Calculated properties

ilmenite-type ZnGeO3 (R-3), F on O's site
functional: a hydrogen-like model (on r²SCAN+rVV10's band mass)
remark: a hydrogen-like estimate
F donor level below the conduction band minimum (HSE06): 0.02 eV
deepest defect transition level measured from the nearer of the VBM and CBM (HSE06): 0.02 eV

triclinic SnGe3(SeO3)8 (P-1, No. 2), As_Se
functional: derived from HSE06, and from the study of a defect (r²SCAN+rVV10, against HSE06's band edges, with one trapped carrier's self-interaction removed)
depth of the dopant acceptor level from the nearest band edge: 2.78 eV

cubic FeCo4Al3 intermetallic (Im-3m, No. 229)
functional: r2SCAN
total magnetic moment per atom: 0.62 μ_B/atom

Ca3Ga2Ge3O12 (Ia-3d)
functional: PBEsol
calculated direct band gap: 3.18 eV

tetragonal strontium cerium oxide SrCe2O4 (I-42d, No. 122), neutral Va_Sr, Sr-rich conditions
functional: r2SCAN
ΔE_f: 1.53 eV

tetragonal ruthenium tantalum oxide Ru2Ta3O10 (P42/mnm, No. 136)
functional: r2SCAN
bulk modulus: 262 GPa

Sc2TiO5 (Cmcm)
functional: HSE06
calculated band-gap energy: 4.93 eV

cubic barium hafnium titanium oxide Ba2HfTiO6 (Fm-3m, No. 225)
functional: r2SCAN
formation energy per atom: -3.54 eV/atom

tetragonal Nb5Au2Zn intermetallic (P4/mmm, No. 123)
functional: r2SCAN
formation energy per atom: 0.02 eV/atom

rhombohedral NaInP2S6 (R3, No. 146)
functional: r²SCAN+rVV10
formation energy per atom: -0.66 eV/atom

Pd4Bi (R-3m)
functional: r2SCAN
formation energy per atom: -0.20 eV/atom

MoZn3In8Sn4Sb15Se (Cm), (011) surface
functional: r²SCAN+rVV10
E_surf: 0.55 J m-2

Mo3Te4 (R-3), (01-12) surface
functional: r²SCAN+rVV10
E_surf: 0.57 J m-2

orthorhombic lithium iron oxide Li2FeO2 (Immm, No. 71), ion: Li, by: vacancy, directions: 1
functional: a search for hops corrected in HSE06 (with a learned potential, which alone relaxed some or all structures)
Li vacancy migration barrier along the lowest-energy path (HSE06): 0.34 eV

rhombohedral yttrium bismuth oxide Y3BiO6 (R-3, No. 148)
functional: r2SCAN
density ρ: 6.11 g/cc
formation energy with respect to competing phases: 90 meV per atom
cohesive energy of the solid: 6.31 eV/atom

tetragonal titanium gold nitride Ti2AuN (P4/nmm, No. 129)
functional: r2SCAN
average volume per atom: 13.4 Å³ per atom